Task: estimate the PBEsol + Boltzmann transport with a constant mean free path result for perovskite AlCTi<sub>3</sub> (DFT-r2SCAN optimised crystal structure) (remark: not checked against measurements; the lattice has imaginary phonons at 295 K in one or more functionals).
Answer: [ρ(B) − ρ(0)]/ρ(0) (orbital, B ⊥ J, mean of three axes, Bλ = 100 T nm) 0.23 %, [ρ(B) − ρ(0)]/ρ(0) (orbital, B ⊥ J, mean of three axes, Bλ = 1000 T nm) 15 %, longitudinal orbital magnetoresistance Δρ/ρ at Bℓ = 100 T nm, averaged over three axes 0.026 % and longitudinal orbital magnetoresistance Δρ/ρ at Bℓ = 1000 T nm, averaged over three axes 1.0 %

Task: estimate the r²SCAN + Boltzmann transport with a constant mean free path result for the platinum antimonide Pt<sub>3</sub>Sb (I4/mmm) (DFT-r2SCAN optimised crystal structure) (remark: not checked against measurements).
Answer: [ρ(B) − ρ(0)]/ρ(0) (orbital, B ⊥ J, mean of three axes, Bλ = 100 T nm) 1.0 %, [ρ(B) − ρ(0)]/ρ(0) (orbital, B ⊥ J, mean of three axes, Bλ = 1000 T nm) 49 %, longitudinal orbital magnetoresistance Δρ/ρ at Bℓ = 100 T nm, averaged over three axes 0.22 % and longitudinal orbital magnetoresistance Δρ/ρ at Bℓ = 1000 T nm, averaged over three axes 6.0 %